Computed values

monoclinic LiNi4O8 [C2/m] | r2SCAN+U (remark: the magnetic order is undecided) | largest atomic moment: 0.96 μB | magnetisation: 0.09 T | lead of parallel spins over the best other order: 1 meV per magnetic atom